{"formula": "NiCl2(10-14)", "case": "reaction Ni* + 2 Cl* + HNMe2(g) → Ni vacancy + NiCl(NMe2)(g) + HCl(g) at a top Ni atom (originally bonded to 5 Cl), 1.44 nm² cell", "xc": "RPBE//r2SCAN+rVV10", "remark": "r2SCAN+rVV10 missed its lab check on which materials etch", "overall ΔE per removed atom [eV]": 2.03}
{"formula": "β-ZrF4 (-111) surface", "case": "reaction Zr* + 4 F* + 2 C2H6(g) → Zr vacancy + ZrF2(C2H5)2(g) + 2 HF(g) at a top Zr atom (originally bonded to 6 F), simulation cell with a 1.80 nm² cross-section parallel to the surface", "xc": "rev-vdW-DF2//r2SCAN+rVV10", "remark": "r2SCAN+rVV10 missed its lab check on which materials etch", "overall ΔE per removed atom [eV]": 6.92}
{"formula": "MgCl2 (10-14) surface", "case": "reaction Mg* + 2 Cl* + N2H4(g) → Mg vacancy + MgCl2(N2H4)(g) at a top Mg atom (originally bonded to 5 Cl), simulation cell with a 1.56 nm² cross-section parallel to the surface", "xc": "rev-vdW-DF2//r2SCAN+rVV10", "remark": "not checked against measurements", "overall ΔE per removed atom [eV]": 1.80}
{"formula": "F-covered amorphous HfO2 (6.7 F atoms/nm²)", "case": "reaction Hf* + 4 F* + CH4(g) → Hf vacancy + HfF3(CH3)(g) + HF(g) at a top Hf atom (originally bonded to 5 F and 1 O), simulation cell with a 1.19 nm² cross-section parallel to the surface", "xc": "ωB97M-V//r2SCAN+rVV10", "remark": "r2SCAN+rVV10 missed its lab check on which materials etch; one patch of a glass that a learned potential made; the surface is metastable, as it has a lower form", "overall ΔE per removed atom [eV]": 6.69}
{"formula": "ScF3(100) surface at its five-coordinated site", "case": "reaction Sc* + 3 F* + 3 HCl(g) → Sc vacancy + ScCl3(g) + 3 HF(g) at a top Sc atom (originally bonded to 5 F), simulation cell with a 1.62 nm² cross-section parallel to the surface", "xc": "r2SCAN+rVV10", "remark": "this method missed its lab check on which materials etch; the vacancy's form may be peculiar to r2SCAN+rVV10", "overall ΔE per removed atom [eV]": 5.81}
{"formula": "HfF4(100)", "case": "reaction Hf* + 4 F* + 4 C2H6(g) → Hf vacancy + Hf(C2H5)4(g) + 4 HF(g) at a top Hf atom (originally bonded to 6 F), 1.52 nm² cell", "xc": "r2SCAN+rVV10", "remark": "this method missed its lab check on which materials etch", "overall ΔE per removed atom [eV]": 13.80}
{"formula": "bulk In2O3", "sg": "Ia-3", "case": "etch reaction 1/2 In2O3(s) + 3 HCl(g) + NH3(g) → InCl3(NH3)(g) + 1.5 H2O(g)", "xc": "ωB97M-V//r2SCAN+rVV10", "remark": "only r2SCAN+rVV10 has a lab check's verdict; the last uptake includes an O atom's return to its site", "overall ΔE per removed atom [eV]": -1.47}
{"formula": "solid Ga2O3", "sg": "C2/m", "case": "etch reaction 1/2 Ga2O3(s) + 3 HCl(g) + NH3(g) → GaCl3(NH3)(g) + 1.5 H2O(g)", "xc": "r2SCAN+rVV10", "overall ΔE per removed atom [eV]": -1.40}
{"formula": "fluorinated wurtzite ZnO(10-10), with 11.9 F per nm²", "case": "reaction Zn* + 2 F* + 2 iPrOH(g) → Zn vacancy + Zn(OiPr)2(g) + 2 HF(g) at a top Zn atom (originally bonded to 4 F and 1 O), 1.34 nm² cell", "xc": "r2SCAN+rVV10", "remark": "this method missed its lab check on which materials etch; the surface is metastable, as it has a lower form", "overall ΔE per removed atom [eV]": 3.36}
{"formula": "bulk CoCl2", "sg": "R-3m", "case": "etch reaction CoCl2(s) + C2H6(g) → CoCl(C2H5)(g) + HCl(g)", "xc": "RPBE//r2SCAN+rVV10", "remark": "only r2SCAN+rVV10 has a lab check's verdict; another spin state is close in energy", "overall ΔE per removed atom [eV]": 2.64}
{"formula": "bulk Pt", "sg": "Fm-3m", "case": "etch reaction Pt(s) + 2 HCl(g) + 2 NH3(g) → PtCl2(NH3)2(g) + H2(g)", "xc": "rev-vdW-DF2//r2SCAN+rVV10", "remark": "only r2SCAN+rVV10 has a lab check's verdict", "overall ΔE per removed atom [eV]": -0.72}
{"formula": "SnF4(001)", "case": "reaction Sn* + 4 F* + Ga(NMe2)3(g) → Sn vacancy + SnF3(NMe2)(g) + GaF(NMe2)2(g) at a top Sn atom (originally bonded to 6 F), 1.65 nm² cell", "xc": "r2SCAN+rVV10", "remark": "this method missed its lab check on which materials etch", "overall ΔE per removed atom [eV]": 4.16}
{"formula": "surface-fluorinated α-Al2O3(0001), 15.3 F nm⁻²", "case": "reaction Al* + 3 F* + 2 C2H6(g) → Al vacancy + AlF(C2H5)2(g) + 2 HF(g) at a top Al atom (originally bonded to 3 O and 3 F), simulation cell with a 1.37 nm² cross-section parallel to the surface", "xc": "rev-vdW-DF2//r2SCAN+rVV10", "remark": "r2SCAN+rVV10 missed its lab check on which materials etch", "overall ΔE per removed atom [eV]": 7.82}
{"formula": "α-AlF3(01-12) with one added AlF3 unit", "case": "reaction Al* + 3 F* + 3 HCl(g) → AlCl3(g) + 3 HF(g) at the added Al atom (originally bonded to 5 F), 1.92 nm² cell", "xc": "RPBE//r2SCAN+rVV10", "remark": "r2SCAN+rVV10 missed its lab check on which materials etch", "overall ΔE per removed atom [eV]": 2.43}
{"formula": "LaF3 (0001) surface", "case": "reaction La* + 3 F* + 3 CH4(g) → La vacancy + La(CH3)3(g) + 3 HF(g) at a top La atom (originally bonded to 9 F), simulation cell with a 1.33 nm² cross-section parallel to the surface", "xc": "rev-vdW-DF2//r2SCAN+rVV10", "remark": "r2SCAN+rVV10 missed its lab check on which materials etch", "overall ΔE per removed atom [eV]": 13.77}
{"formula": "YF3 (010) surface", "case": "reaction Y* + 3 F* + 3 H2(g) → Y vacancy + YH3(g) + 3 HF(g) at a top Y atom (originally bonded to 8 F), simulation cell with a 1.66 nm² cross-section parallel to the surface", "xc": "r2SCAN+rVV10", "remark": "this method missed its lab check on which materials etch", "overall ΔE per removed atom [eV]": 14.03}
{"formula": "fluorinated monoclinic ZrO2(-111), with 18.0 F per nm²", "case": "reaction Zr* + 4 F* + 3 Ga(NMe2)3(g) → Zr vacancy + ZrF(NMe2)3(g) + 3 GaF(NMe2)2(g) at a top Zr atom (originally bonded to already come out onto the surface, 6.4 Å from its site, and has 6 F), in a rebuilt form of the surface, 1.33 nm² cell", "xc": "rev-vdW-DF2//r2SCAN+rVV10", "remark": "r2SCAN+rVV10 missed its lab check on which materials etch; the surface has many rebuilt forms, and lower ones may exist; the surface is metastable, as it has a lower form", "overall ΔE per removed atom [eV]": 3.34}
{"formula": "glassy HfOF2", "case": "reaction Hf* + 4 F* + 4 CH4(g) → Hf vacancy + Hf(CH3)4(g) + 4 HF(g) at a top Hf atom (originally bonded to 6 F), simulation cell with a 1.39 nm² cross-section parallel to the surface", "xc": "HSE06-D3(BJ)//r2SCAN+rVV10", "remark": "r2SCAN+rVV10 missed its lab check on which materials etch; one site of one small amorphous model", "overall ΔE per removed atom [eV]": 11.89}
{"formula": "Cu(s)", "sg": "Fm-3m", "case": "etch reaction Cu(s) + HCl(g) + PF3(g) → CuCl(PF3)(g) + 0.5 H2(g)", "xc": "rev-vdW-DF2//r2SCAN+rVV10", "remark": "only r2SCAN+rVV10 has a lab check's verdict", "overall ΔE per removed atom [eV]": 0.37}
{"formula": "bulk SrF2", "sg": "Fm-3m", "case": "etch reaction SrF2(s) + 2 CH4(g) → Sr(CH3)2(g) + 2 HF(g)", "xc": "r2SCAN+rVV10", "overall ΔE per removed atom [eV]": 10.29}
{"formula": "MgF2 (110) surface", "case": "reaction Mg* + 2 F* + Ga(NMe2)3(g) → Mg vacancy + MgF(NMe2)(g) + GaF(NMe2)2(g) at a top Mg atom (originally bonded to 5 F), simulation cell with a 1.58 nm² cross-section parallel to the surface", "xc": "rev-vdW-DF2//r2SCAN+rVV10", "remark": "r2SCAN+rVV10 missed its lab check on which materials etch", "overall ΔE per removed atom [eV]": 6.13}
{"formula": "Ru(s)", "sg": "P63/mmc", "case": "etch reaction Ru(s) + 3 CO(g) → Ru(CO)3(g)", "xc": "r2SCAN+rVV10", "overall ΔE per removed atom [eV]": -0.04}
{"formula": "HfF4(100) with one added HfF4 unit", "case": "reaction Hf* + 4 F* + Zn(C2H5)2(g) → HfF3(C2H5)(g) + ZnF(C2H5)(g) at the added Hf atom (originally bonded to 6 F), 1.52 nm² cell", "xc": "rev-vdW-DF2//r2SCAN+rVV10", "remark": "r2SCAN+rVV10 missed its lab check on which materials etch", "overall ΔE per removed atom [eV]": 2.39}
{"formula": "LiF (100) surface", "case": "reaction Li* + F* + Hacac(g) → Li vacancy + Li(acac)(g) + HF(g) at a top Li atom (originally bonded to 5 F), simulation cell with a 1.18 nm² cross-section parallel to the surface", "xc": "HSE06-D3(BJ)//r2SCAN+rVV10", "remark": "r2SCAN+rVV10 missed its lab check on which materials etch", "overall ΔE per removed atom [eV]": 3.46}